Computed values

Task: estimate the DFT (LDA) result for B2CO in I-42d (at 10 GPa).
Answer: computed band gap 2.96 eV